First-principles data

Crystal & Space group & measured & Theory & Remark & Result \\
\hline
K$_2$TiBr$_6$ & P2$_1$/c & - & HSE06 & - & calculated least direct gap 2.75 eV \\
cubic Cs3AlF6 & Fm-3m & - & HSE06 & - & calculated least direct gap 8.59 eV \\
monoclinic Sr$_2$TeOF$_6$ & No. 9 & - & HSE06 & - & calculated least direct gap 5.85 eV \\
monoclinic AgLi$_4$Cl$_5$ & No. 12 & - & HSE06 & - & calculated least direct gap 5.55 eV \\
monoclinic PbK$_4$O$_3$ & No. 4 & - & HSE06 & - & calculated least direct gap 3.62 eV \\
triclinic Ca(HSO$_4$)$_2$·2H$_2$O & No. 2 & - & r2SCAN+rVV10 & - & calculated least direct gap 6.47 eV \\
orthorhombic Sc$_2$Fe$_3$CoO$_8$ & No. 44 & - & r2SCAN+U & - & calculated least direct gap 2.11 eV \\
matlockite-type EuOCl & - & density 6.42 g/cm³ & r2SCANh & - & calculated least direct gap 1.53 eV; density 6.37 g/cm³ \\
scotlandite (PbSO$_3$) & - & - & HSE06 & - & calculated least direct gap 4.52 eV \\
AgErSe2 & P212121 & - & HSE06 & 4f levels left out & calculated least direct gap 2.01 eV \\
monoclinic CdCs$_2$Br$_2$Cl$_2$ & No. 11 & - & HSE06 & - & calculated least direct gap 5.01 eV \\
triclinic MoAlFe$_2$O$_6$ & No. 1 & - & r2SCAN+U & - & calculated least direct gap 1.02 eV \\
rhombohedral KAgN$_2$O$_6$ & No. 148 & - & r2SCAN+rVV10 & - & calculated least direct gap 2.65 eV \\
tetragonal CsUO$_6$P & No. 129 & - & PBE & - & calculated least direct gap 2.51 eV \\
trigonal Mn$_2$BaP$_2$ & No. 164 & - & r2SCAN & - & calculated least direct gap 1.19 eV \\
matteuccite (NaHSO$_4$·H$_2$O) & - & - & HSE06 & - & calculated least direct gap 7.40 eV \\
orthorhombic BiCa$_2$F$_7$ & No. 42 & - & HSE06 & - & calculated least direct gap 7.02 eV; density 5.11 g/cm³; energy above competing phases 38 meV/atom \\
tetragonal SnBrF$_3$ & No. 127 & - & HSE06 & - & calculated least direct gap 2.41 eV \\
rhombohedral MgLa$_2$Ag$_2$Te$_5$ & No. 160 & - & HSE06 & - & calculated least direct gap 2.17 eV \\
tetragonal ZnKCsTe$_2$ & No. 107 & - & HSE06 & - & calculated least direct gap 2.64 eV \\
orthorhombic InSrTl$_3$Te$_3$ & No. 42 & - & HSE06 & - & calculated least direct gap 0.65 eV \\
K2PdPt2Se4 & Fmmm & - & HSE06 & - & calculated least direct gap 1.38 eV \\
monoclinic BeSbO$_2$F & No. 4 & - & HSE06 & - & calculated least direct gap 5.19 eV \\
rhombohedral IrAlS$_3$ & No. 161 & - & HSE06 & - & calculated least direct gap 2.18 eV \\